compound; space group; functional; result
Cs2NaCmAt6; Fm-3m; r²SCAN+rVV10; magnitude of the Cm spin magnetic moment with spin-orbit coupling 6.67 μB
AgPb2PuO6; R3; r²SCAN+U; abs(m_spin) on Pu (SOC) 1.24 μB
Tl3MnCl5; I4/mcm; r²SCAN+U+rVV10; abs(m_spin) on Mn (SOC) 4.31 μB
CeSc2I6; C2/m; r²SCAN+rVV10; "abs(m_spin) on Ce (SOC) 1.48 μB; abs(m_spin) on Sc (SOC) 0.56 μB"
Na3LaU2Se6; C2/m; r²SCAN+rVV10; "abs(m_spin) on U (SOC) 2.51 μB; total spin magnetic moment with spin-orbit coupling 5.78 μB per formula unit"
Hf6CoIr5; P2/m; DFT-r2SCAN; abs(m_spin) on Co (SOC) 1.65 μB
BaInNpBr6; P-31c; r²SCAN+U; "abs(m_spin) on Np (SOC) 3.65 μB; total spin magnetic moment with spin-orbit coupling 3.88 μB per formula unit"
YbCrPoO6; P-31c; DFT-r2SCAN; "abs(m_spin) on Yb (SOC) 0.78 μB; abs(m_spin) on Cr (SOC) 2.05 μB"
In2CrTe4; P-3m1; r²SCAN+rVV10; "abs(m_spin) on Cr (SOC) 3.72 μB; total spin magnetic moment with spin-orbit coupling 3.89 μB per formula unit"
Sc3Zr3FeSb2; P-62m; DFT-r2SCAN; "abs(m_spin) on Fe (SOC) 2.22 μB; total spin magnetic moment with spin-orbit coupling 3.06 μB per formula unit"
Ba3PtO6; C2/m; DFT-r2SCAN; "abs(m_spin) on Pt (SOC) 0.52 μB; abs(m_spin) on O (SOC) 0.13 μB; total spin magnetic moment with spin-orbit coupling 1.62 μB per formula unit"
Ca3PuN4; P2/c; DFT-r2SCAN; "abs(m_spin) on Pu (SOC) 2.13 μB; abs(m_spin) on N (SOC) 0.14 μB"
Co5Ir; C2/m; DFT-r2SCAN; "abs(m_spin) on Co (SOC) 2.02 μB; abs(m_spin) on Ir (SOC) 0.83 μB; total spin magnetic moment with spin-orbit coupling 10.42 μB per formula unit"
Cr2AgAu9; P4/mmm; DFT-r2SCAN; "abs(m_spin) on Cr (SOC) 3.87 μB; total spin magnetic moment with spin-orbit coupling 9.10 μB per formula unit"
Hf2Fe5B4; Fmmm; DFT-r2SCAN; "abs(m_spin) on Hf (SOC) 0.16 μB; total spin magnetic moment with spin-orbit coupling 2.83 μB per formula unit"
WFeB; Pnma; DFT-r2SCAN; abs(m_spin) on Fe (SOC) 1.99 μB
TlFe(SeO4)2; R-3; r²SCAN+U; abs(m_spin) on Fe (SOC) 4.06 μB
CsRbEu2Sb2; P4mm; r²SCAN+rVV10; "abs(m_spin) on Eu (SOC) 6.89 μB; total spin magnetic moment with spin-orbit coupling 13.96 μB per formula unit"
Tl3Y2NpS6; C2/m; r²SCAN+rVV10; abs(m_spin) on Np (SOC) 3.44 μB
FePt4; I4/m; DFT-r2SCAN; "abs(m_spin) on Fe (SOC) 3.45 μB; abs(m_spin) on Pt (SOC) 0.31 μB; total spin magnetic moment with spin-orbit coupling 4.53 μB per formula unit"
BaEuI2F2; P4mm; r²SCAN+rVV10; "abs(m_spin) on Eu (SOC) 6.77 μB; total spin magnetic moment with spin-orbit coupling 6.98 μB per formula unit"
La2FeIr3As4; P-4m2; DFT-r2SCAN; abs(m_spin) on Fe (SOC) 2.84 μB
C1b MnAuSb; -; DFT-r2SCAN; abs(m_spin) on Mn (SOC) 4.35 μB
Y2TaNbGe2; P-4m2; DFT-r2SCAN; "abs(m_spin) on Y (SOC) 0.22 μB; total spin magnetic moment with spin-orbit coupling 1.30 μB per formula unit"
NH4OsCl6; P-1; r²SCAN+rVV10; abs(m_spin) on Os (SOC) 1.54 μB
V2AuGa; P4/mmm; DFT-r2SCAN; abs(m_spin) on V (SOC) 1.69 μB
MnAuTe4; P2/m; r²SCAN+rVV10; "abs(m_spin) on Mn (SOC) 4.08 μB; total spin magnetic moment with spin-orbit coupling 4.02 μB per formula unit"
CrCoIr2; Cmcm; DFT-r2SCAN; "abs(m_spin) on Cr (SOC) 2.51 μB; abs(m_spin) on Co (SOC) 1.98 μB; abs(m_spin) on Ir (SOC) 0.53 μB; total spin magnetic moment with spin-orbit coupling 0.32 μB per formula unit"
K2PbNiF6; Pmmn; r²SCAN+U; abs(m_spin) on Ni (SOC) 1.74 μB
W2CoNi6; C2/m; DFT-r2SCAN; abs(m_spin) on Co (SOC) 1.02 μB
Cs2AgPuBr6; Fm-3m; r²SCAN+rVV10; abs(m_spin) on Pu (SOC) 4.63 μB
Ba2ThMoO6; I4/m; r²SCAN+U; abs(m_spin) on Mo (SOC) 1.10 μB